With harmonic transition-state theory on optB88-vdW//rev-vdW-DF2, we obtain for the reaction AlH(CH3)2* → AlH(CH3)* + CH3* on Al/Rh-terminated RhAl(110) precovered with 15.8 Rh per nm² (1.01 nm² cell) (remark: the same calculation in rev-vdW-DF2 missed its lab check on clean surfaces' barriers; a bond is so stretched that an adsorbate may be little more than its pieces; a pose with a barely broken bond is lower; an adsorbed state may be short-lived; the barrier may be far too high, as the top wasn't joined to the reactant; no saddle, as the path falls straight to the products) a log10 of the backward rate constant in s⁻¹ (300 °C, per site at unit coverages) of 6.3.
With rev-vdW-DF2, we obtain for Al(CH3) adsorbed on Al-terminated γ-TiAl(110) precovered with 15.3 Al per nm² (1.37 nm² cell) (remark: this method missed its lab check on clean surfaces) a formation energy (against Al(s), CH4(g) and H2(g)) of -0.22 eV and a change in adsorption energy from the clean surface (positive if weaker) of 0.06 eV.
Calculations on the N–Si complex (N<sub>O</sub>–Si<sub>Al</sub>) in α-alumina (charge -2, C1 symmetry) with HSE06 at r²SCAN's lattice yield a bond length N-Si (at the defect) of 1.689 Å.
Calculations on gaseous AlH(OMe)2 (name: hydridodimethoxoaluminium) with binary-encounter-Bethe (BEB) theory on G0W0 levels//ωB97X-D3(BJ) (remark: not checked against measurements) yield an electron-impact ionization rate coefficient (Maxwellian electrons, kT = 2 eV) of 2.1e-16 m³/s, an electron-impact ionization rate coefficient (Maxwellian electrons, kT = 3 eV) of 2e-15 m³/s, an electron-impact ionization rate coefficient (Maxwellian electrons, kT = 5 eV) of 1.5e-14 m³/s and an electron-impact ionization rate coefficient (Maxwellian electrons, kT = 10 eV) of 8.2e-14 m³/s.
With HSE06 ΔSCF on r²SCAN geometries, we obtain for the Si–Ti complex (Si<sub>Hf</sub>–Ti<sub>Hf</sub>) in HfSiO<sub>4</sub> (hafnium silicate) (I4<sub>1</sub>/amd) (charge 0, atom: O with 2 Si at 1.65 to 1.72 Å and 1 Ti at 2.69 Å, 1.7 Å from the defect) (remark: such values missed their lab check) a core-level O 1s binding-energy shift (relative to the perfect crystal) of 0.41 eV.
Calculations on the reaction N-H* + BCl3 → N-BCl2* + HCl (first ligand exchange) on TiN(111) capped by a complete NH layer occupying the next N layer's sites (0.93 nm² cell) with transition-state theory on r²SCAN+rVV10 (remark: this method missed its lab check on barriers) yield a log10 of the rate of crossing the barrier in s⁻¹ (from the gas at 1 Torr, per free site, 200 °C) of 2.3, a log10 of the rate of crossing the barrier in s⁻¹ (from the gas at 1 Torr, per free site, 300 °C) of 2.2, a log10 of the rate of crossing the barrier in s⁻¹ (from the gas at 1 Torr, per free site, 400 °C) of 2.2, a log10 of the rate constant of crossing the barrier in s⁻¹ (from the adsorbed state, 100 °C) of 4.1, a log10 of the rate constant of crossing the barrier in s⁻¹ (from the adsorbed state, 200 °C) of 6.0 and a log10 of the rate constant of crossing the barrier in s⁻¹ (from the adsorbed state, 300 °C) of 7.3.
Calculations on the reaction O-H* + SiH(NMe2)3 → O-SiH(NMe2)2* + HNMe2 (first ligand exchange) on hydroxylated monoclinic HfO<sub>2</sub> (-111) with terminal and bridging OH densities of 2.3 and 2.3 nm⁻² respectively (1.31 nm² cell) with r²SCAN+rVV10 (remark: not checked against measurements; includes a rearrangement after desorption; other bonds change too; the by-product is still bonded) yield a desorption energy of the gaseous product of -0.11 eV.
Calculations on the etch step (*Si)2(*SiH)Si• + C2F6(g) → (*Si)2(*SiH)SiF + CF3(CF2)(g) (the dangling bond taking F from C2F6) on silicon (100) surface in the 2×1 reconstruction with one hydrogen atom at each end of every dimer (1.18 nm² cell) with r²SCAN+rVV10 (remark: this method missed its lab check on barriers; semilocal DFT tends to lower or remove radicals' barriers) yield an activation barrier (from the adsorbed state) of 1.15 eV, a transition-state energy (relative to the separated reactants) of 0.89 eV, a reverse barrier (from the adsorbed products) of 1.62 eV and an overall barrier (largest rise from any state to a later one, desorption included) of 1.15 eV.
With r²SCAN+rVV10, we obtain for perovskite SrHfO3 with 2 In for Hf and 1 O vacancy in 8 formula units (lowest arrangement found, stress-free, space group Pm) (remark: not checked against measurements) an effective coordination number of Hf of 6, a largest displacement of Hf from its ideal site of 0.04 Å, a mean bond length of In of 2.093 Å, a shortest bond of In of 2.027 Å, an effective coordination number of In of 5 and a largest displacement of In from its ideal site of 0.10 Å.
With RPBE, we obtain for a single W adatom on Ag(111) under 1.5% of biaxial compression (remark: not checked against measurements) a hopping diffusion barrier in the easiest direction of 0.024 eV.
Calculations on a shorted capacitor of wurtzite AlN (0001) between Ru(0001) electrodes (8 cation planes thick, hcp Ru strained to fit the film, abrupt single-domain model, with 1/3 N added for each outermost cation at its top interface, polarized away from the top interface, planes counted from the interface that the polarization points away from) with r²SCAN+rVV10 (remark: not checked against measurements) yield a mean cation Bader charge in cation plane 7 of 2.40 e and a mean cation Bader charge in cation plane 8 of 2.28 e.
Calculations on the surface reaction Al(C<sub>2</sub>H<sub>5</sub>)<sub>3</sub>I* → Al(C<sub>2</sub>H<sub>5</sub>)<sub>2</sub>I* + C<sub>2</sub>H<sub>5</sub>* on θ-phase CuAl<sub>2</sub>(101) (Al/Cu termination) with harmonic transition-state theory on r²SCAN+rVV10//rev-vdW-DF2 (remark: the same calculation in rev-vdW-DF2 missed its lab check on barriers; the surface itself rearranges; the barrier may be too low, as DFT didn't follow the whole path) yield a log10 of the forward rate constant in s⁻¹ (200 °C) of 5.8, a log10 of the forward rate constant in s⁻¹ (300 °C) of 6.9 and a log10 of the forward rate constant in s⁻¹ (400 °C) of 7.6.
With r²SCAN+rVV10, we obtain for a wurtzite-structured Al<sub>0.86</sub>B<sub>0.14</sub>N(0001) thin film with nitrogen-terminated MoN(0001) top and bottom electrodes shorted together (8 cation planes thick, ordered alloy with zigzag chains of the rarer cation, NiAs-type MoN strained to fit the film, abrupt single-domain model, at the interface that the polarization points away from) (remark: not checked against measurements; the electrode is strained by up to 6.4%; an electrode reconstructed) a distance from the film's outermost cations to the electrode's first plane of 2.03 Å, a buckling of the electrode's first plane of 0.21 Å, a Bader charge of the nearer half of the electrode of -3.17 e/nm², a mean Bader charge of the film's outermost N of -1.66 e and a greatest height of the film's N beyond its outermost cations of 0.63 Å.
Calculations on a Ga atom (bonded to 4 O; 2.88 Å from the defect) at interstitial H (charge +1; as a hydroxyl; nearest metals Ga at 2.3 Å, Ga at 2.4 Å, Ga at 2.4 Å, Ga at 2.5 Å and Ga at 2.9 Å) in amorphous-phase Ga<sub>2</sub>O<sub>3</sub> with DFT (r2SCAN) (remark: such values missed their lab check; a learned potential made the glass) yield a quadrupole coupling C_Q of ⁷¹Ga of 18.4 MHz and a field-gradient asymmetry η of 0.66.
With optB88-vdW//rev-vdW-DF2, we obtain for the reaction Pt(CH3)3Cp(g) + CH3CH2I(g) + 2 H2(g) → Pt(s) + CpH(g) + C2H4(g) + 3 CH4(g) + HI(g) (remark: this method missed its lab check, putting depositions too far uphill) an electronic reaction energy of -2.22 eV, a reaction free energy with each gas at 1 bar (200 °C) of -3.43 eV, a reaction free energy with each gas at 1 bar (300 °C) of -3.69 eV and a reaction free energy with each gas at 1 bar (400 °C) of -3.93 eV.
With rev-vdW-DF2//r²SCAN+rVV10, we obtain for the reaction N2H4(g) + H* → N2H3* + H2(g) (exchange with a surface group; the molecule's H atom bonds to the surface group's H atom, and the rest of the molecule stays on the surface) at a surface Al atom on H-covered AlN(0001) surface (H on three top atoms in four, 1.00 nm² cell) (remark: not checked against measurements; other bonds change too) a reverse barrier (from the adsorbed products) of 0.62 eV.